Calculated properties

Ca4GeS5 (I4), at 2 GPa / GGA-PBEsol / lowest optical phonon at the zone centre (negative if imaginary) 93.37 cm⁻¹ / mean electronic relative permittivity 6.843 / long-wavelength refractive index (mean over directions) 2.616 / birefringence (extraordinary less ordinary index) 0.174
TiSc$_2$N$_2$ (R-3m) / HSE / theoretical band gap 0.0 eV